DFT results

According to r2SCAN+rVV10, an isolated Mo adatom on Ir(111) covered with 0.25 ML of C (remark: the added element's arrangement is assumed) has a shortest distance to an C atom at the most stable adsorption site of 1.95 angstrom, a z_ad − z_top(clean) at the lowest-energy site of 1.09 angstrom, a net atomic charge from Bader analysis at the most stable site of 1.16 e and an adatom local spin magnetic moment, magnitude, by Hirshfeld analysis at the energetically most favorable site of 1.19 Bohr magnetons.
According to r2SCAN+rVV10, one adsorbed Al atom on the bare (100) surface of TiC has a nearest-neighbour distance to C at the saddle point for the most facile hop of 2.41 angstrom, a height above the topmost atom of the clean surface at the saddle point of the lowest-barrier hop of 2.04 angstrom, a q_Bader(TS), lowest-barrier hop of 0.73 e and an absolute Hirshfeld spin moment of the adatom at the saddle point of the easiest hop of 0.00 Bohr magnetons.